interstitial H in amorphous In-Ge-O with an In/Ge atomic ratio of 5/1 (averaged over samples) was studied in HISS (remark: a learned potential made the glass; not checked against measurements; some of its traps are shallow in r2SCAN, and may ionise in a larger cell), where its transition level below conduction band (+1/-1, between each charge's most stable site) equals -0.52 eV. Al in an interstitial position (Al_{i}) in ferroelectric TaLiO3 was studied in DD-RSH-CAM (remark: a lower state may be missing; the guest may have taken a host atom's site; this method missed its lab check), where its transition level below conduction band (+3/+2) equals 0.72 eV. an O vacancy in amorphous In-Ga-Zn oxide (In:Ga:Zn = 1:2:1) (mean over sites) was studied in HSE06 (relaxed in HSE06) (remark: a learned potential made the glass; not checked against measurements; the RPA puts such levels lower in energy), where its transition level below conduction band (+2/0) equals 0.16 eV and its transition level below conduction band (+2/0, after any downhill hop at each charge) equals -0.15 eV. interstitial H in amorphous Sn-Zn-O with an Sn/Zn atomic ratio of 1/2 (154-atom cell, configuration 4) was studied in HSE06 (relaxed in HSE06) (remark: a learned potential made the glass; not checked against measurements; the RPA puts such levels lower in energy), where its transition level below conduction band (+1/-1, between each charge's most stable site, counting only the hydride at -1) equals -0.91 eV and its transition level below conduction band (+1/-1, between each charge's most stable site) equals -0.60 eV. interstitial H in amorphous In-Mg-O with an In/Mg atomic ratio of 5/1 (145-atom cell, configuration 5) was studied in HSE06 (remark: a learned potential made the glass; not checked against measurements; the RPA puts such levels lower in energy), where its transition level below conduction band (+1/-1, between each charge's most stable site, counting only the hydride at -1) equals -1.27 eV and its transition level below conduction band (+1/-1, between each charge's most stable site) equals -1.05 eV. Within rev-vdW-DF2, Hf on N's site in free-standing monolayer h-BN (remark: the same atoms are lower as another defect; the conduction band edge is a weakly bound state; such values missed their lab check) is found to have a transition level below conduction band (+1/0) of 3.81 eV and a transition level below conduction band (0/-1) of 1.30 eV. Within DD-PBE0, the fluorine-on-oxygen substitutional defect in amorphous indium-gallium-zinc oxide (In:Ga:Zn molar ratio of 2:3:1) (O position, pre-defect bond distances (Å): 1.91 (Ga), 1.95 (Zn), 1.98 (Zn), 2.20 (In)) (remark: a learned potential made the glass; not checked against measurements; one site in one model; one of its charges may have a lower form; the ion has left its site, so it's more like an interstitial near a neutral vacancy; a lower form of another sort isn't counted) is found to have a transition level below conduction band (+1/-1) of -0.09 eV. Within DD-RSH-CAM, Ni replacing Si (NiSi) in GeSi3 in P-4m2 (ordered alloy, Wyckoff position 1c coordinated by 4 Si atoms at 2.36 Å on average) (remark: may be too deep; less sure for a partly filled d or f shell; a charge may not be stable; this method missed its lab check) is found to have a transition level below conduction band (-1/-2) of 0.01 eV. Within r2SCAN, a-In-Ga-Zn-O (In:Ga:Zn = 1:4:1) containing an O_i defect (where, in charge state 0, a peroxide bond joins an O lying 1.92 and 1.95 Å from two Ga atoms to an O lying 2.03 Å from Ga and 2.06 Å from Zn) (remark: a learned potential made the glass; not checked against measurements, and a related check on crystals missed; the RPA puts such levels lower in energy; one site in one model; includes a lasting rearrangement of the glass) is found to have a transition level below conduction band (0/-2) of 0.98 eV. Within r2SCAN, Cl on O's site in amorphous In-Ga-Zn oxide (In:Ga:Zn = 3:1:1) (at an O site originally bonded to Ga at 1.83 Å, In at 2.07 Å, In at 2.20 Å) (remark: a learned potential made the glass; not checked against measurements; one site in one model; one of its charges may have a lower form; includes a lasting rearrangement of the glass; in a larger cell the conduction band may take its electrons) is found to have a transition level below conduction band (+1/-1) of -1.51 eV. F-doped amorphous In-Zn-O (one F_O, In:Zn = 1:5) (at an O site with original Zn–O bond lengths of 1.96, 1.99, 2.01 and 2.09 Å) was studied in HSE06 (remark: a learned potential made the glass; not checked against measurements; one site in one model; one of its charges may have a lower form; includes a lasting rearrangement of the glass), where its transition level below conduction band (+1/-1) equals -1.35 eV. Within HSE06 (relaxed in HSE06), F-doped amorphous Ga-Zn-O (one F_O, Ga:Zn = 5:1) (at an O site with original bond lengths of 1.84 and 1.86 Å (Ga–O) and 2.03 Å (Zn–O)) (remark: a learned potential made the glass; not checked against measurements; one site in one model; one of its charges may have a lower form; the ion has left its site, so it's more like an interstitial near a neutral vacancy; it settled at another place or with other bonds) is found to have a transition level below conduction band (+1/-1) of 0.08 eV. a-In-Ga-Zn-O (In:Ga:Zn = 10:1:1) containing an O_i defect (where at net charge 0 the defect is a peroxide dumbbell, its two O ends bound to In at 2.17/2.21 Å and 2.16/2.24 Å respectively) was studied in r2SCAN (remark: a learned potential made the glass; not checked against measurements, and a related check on crystals missed; a single hole may be bound too weakly; one site in one model), where its transition level below conduction band (-1/-2) equals 0.52 eV and its transition level above valence band (-1/-2) equals 0.52 eV. Within HISS, a-In-Sn-Zn-O (In:Sn:Zn = 4:1:1) containing an H_i defect (150-atom cell, configuration 4) (remark: a learned potential made the glass; not checked against measurements) is found to have a transition level below conduction band (+1/-1, between each charge's most stable site, counting only the hydride at -1) of -0.94 eV and a transition level below conduction band (+1/-1, between each charge's most stable site) of -0.65 eV. Within HISS, interstitial oxygen in amorphous InGaZnO4 (at a site where it rests at charge 0 as a peroxide ion, with O bonded to Ga at 2.05 Å, and O bonded to In at 2.15 Å, In at 2.21 Å, In at 2.65 Å) (remark: a learned potential made the glass; not checked against measurements, and a related check on crystals missed; a single hole may be bound too weakly; one site in one model; includes a lasting rearrangement of the glass) is found to have a transition level below conduction band (-1/-2) of 1.83 eV and a transition level above valence band (-1/-2) of 1.60 eV. interstitial H in amorphous In-W-O with an In/W atomic ratio of 14/1 (averaged over samples) was studied in HSE06 (remark: a learned potential made the glass; not checked against measurements; the RPA puts such levels lower in energy; single trapped electrons weren't searched, and may be lower in hybrids; some of its traps are shallow in r2SCAN, and may ionise in a larger cell), where its transition level below conduction band (+1/-1, between each charge's most stable site) equals -0.86 eV. Within HSE06, oxygen vacancy in amorphous mixed In–Zn oxide, metal ratio In:Zn = 5:1 (first shell of O site = 3 In, mean, n = 8 sites) (remark: a learned potential made the glass; not checked against measurements; the RPA puts such levels lower in energy; some of its traps are shallow in r2SCAN, and may ionise in a larger cell; leaves out sites that trap nothing; at some sites another trap is over 1 eV lower) is found to have a transition level below conduction band (+2/0) of -0.56 eV and a transition level below conduction band (+2/0, after any downhill hop at each charge) of -0.74 eV. Within DD-PBE0, self-trapped holes (a peroxide at charge +2) in amorphous In-Ga oxide (In:Ga = 1:5) (on atoms within a few Å of an O site at the top of the valence band, originally bonded to Ga at 1.77 Å, Ga at 1.78 Å) (remark: a learned potential made the glass; not checked against measurements, and a related check on crystals missed; a single hole may be bound too weakly; one site in one model) is found to have a transition level below conduction band (+2/+1) of 2.26 eV, a transition level below conduction band (+1/0) of 2.81 eV, a transition level above valence band (+2/+1) of 2.04 eV and a transition level above valence band (+1/0) of 1.49 eV. Within HISS, Cl on O's site in amorphous In-Ga-Zn oxide (In:Ga:Zn = 2:1:1) (at an O site originally bonded to Ga at 1.83 Å, Ga at 1.84 Å, Zn at 2.03 Å) (remark: a learned potential made the glass; not checked against measurements; one site in one model; one of its charges may have a lower form) is found to have a transition level below conduction band (+1/-1) of -0.67 eV. Within HSE06, N-doped amorphous Ga-Zn-O (one N_O, Ga:Zn = 1:1) (on a threefold-coordinated O site with Ga neighbors at 1.85, 1.86 and 1.87 Å in the pristine host) (remark: a learned potential made the glass; not checked against measurements, and a related check on crystals missed; a single hole may be bound too weakly; one site in one model) is found to have a transition level below conduction band (+1/0) of 1.46 eV, a transition level below conduction band (0/-1) of 1.28 eV, a transition level above valence band (+1/0) of 1.68 eV and a transition level above valence band (0/-1) of 1.86 eV. Within r2SCAN, F-doped amorphous Ga-Zn-O (one F_O, Ga:Zn = 1:5) (at an O site with original Zn–O bond lengths of 1.82, 2.05, 2.12 and 2.18 Å) (remark: a learned potential made the glass; not checked against measurements; one site in one model; one of its charges may have a lower form; in a larger cell the conduction band may take its electrons) is found to have a transition level below conduction band (+1/-1) of -0.59 eV. Within r2SCAN, a-In-Ga-Sn-O (In:Ga:Sn = 1:1:1) containing an H_i defect (site-averaged value) (remark: a learned potential made the glass; not checked against measurements; the RPA puts such levels lower in energy; some of its traps are shallow in r2SCAN, and may ionise in a larger cell) is found to have a transition level below conduction band (+1/-1) of -0.81 eV and a transition level below conduction band (+1/-1, after any downhill hop at each charge) of -0.82 eV. interstitial H in amorphous In-Sn oxide (In:Sn = 9:1) (153-atom sample no. 2) was studied in HSE06 (relaxed in HSE06) (remark: a learned potential made the glass; not checked against measurements; the RPA puts such levels lower in energy), where its transition level below conduction band (+1/-1, between each charge's most stable site, counting only the hydride at -1) equals -1.34 eV and its transition level below conduction band (+1/-1, between each charge's most stable site) equals -1.07 eV. Within HSE06, Ge replacing S (GeS) in 2H-MoS2 is found to have a transition level below conduction band (-1/-2) of 0.35 eV. Interstitial Mo in tetragonal BaTiO3 in P4mm was studied in HSE06 (remark: the perfect host is probably unstable at 0 K; a lower state may be missing; less sure for a partly filled d or f shell; the host's gap is unsure; this method missed its lab check), where its transition level below conduction band (+1/0) equals 0.06 eV. Within HISS, oxygen vacancy in amorphous In–Al–Zn–O (In:Al:Zn = 3:1:2) (site-averaged value) (remark: a learned potential made the glass; not checked against measurements; some of its traps are shallow in r2SCAN, and may ionise in a larger cell) is found to have a transition level below conduction band (+2/0) of 0.04 eV, a transition level below conduction band (+2/0, after any downhill hop at each charge) of -0.16 eV and a transition level below conduction band (+2/0, with both charges kept at one site) of 0.25 eV. Within DD-RSH-CAM, Ti replacing La (TiLa) in hexagonal La2O3 in P-3m1 (remark: less sure for a partly filled d or f shell; r2SCAN misplaces the host's 4f levels; a charge may not be stable; an unsure finite-size correction; the host's gap may be too wide; this method missed its lab check) is found to have a transition level below conduction band (-4/-5) of 0.21 eV. Within r2SCAN, an O vacancy in amorphous In-Ga-Zn oxide (In:Ga:Zn = 1:3:2) (168-atom sample no. 1) (remark: a learned potential made the glass; not checked against measurements; the RPA puts such levels lower in energy; corrected for the glass's own relaxation) is found to have a transition level below conduction band (+2/0, between each charge's most stable site) of -0.27 eV. interstitial H in amorphous In-W oxide (In:W = 5:1) (165-atom sample no. 6) was studied in HSE06 (relaxed in HSE06) (remark: a learned potential made the glass; not checked against measurements; the RPA puts such levels lower in energy), where its transition level below conduction band (+1/-1, between each charge's most stable site, counting only the hydride at -1) equals -0.69 eV and its transition level below conduction band (+1/-1, between each charge's most stable site) equals -0.32 eV. F-doped amorphous In-Zn-O (one F_O, In:Zn = 1:3) (O site originally coordinated by two Zn at 1.99 and 2.02 Å and two In at 2.13 and 2.30 Å) was studied in DD-PBE0 (remark: a learned potential made the glass; not checked against measurements; one site in one model; one of its charges may have a lower form; includes a lasting rearrangement of the glass), where its transition level below conduction band (+1/-1) equals -0.80 eV. Within r2SCAN, interstitial hydrogen in amorphous SnO2 (156-atom cell, configuration 1) (remark: a learned potential made the glass; not checked against measurements; the RPA puts such levels lower in energy; the trap may ionise in a larger cell) is found to have a transition level below conduction band (+1/-1, between each charge's most stable site) of -0.77 eV. Within DD-PBE0, interstitial H in amorphous In-Ga-Sn-Zn oxide (In:Ga:Sn:Zn = 2:1:1:2) (averaged over samples) (remark: a learned potential made the glass; not checked against measurements; some of its traps are shallow in r2SCAN, and may ionise in a larger cell) is found to have a transition level below conduction band (+1/-1, between each charge's most stable site) of -0.38 eV.